PET-OMAD-S (machine-learned potential) gives orthorhombic intermetallic NbPd6Cu (No. 38) (+2% (010) biaxial strain) an energy relative to the unstrained structure of 11.45 meV atom⁻¹ and a direction-averaged in-plane stress σ_ip (positive for tension) of 6.212 GPa.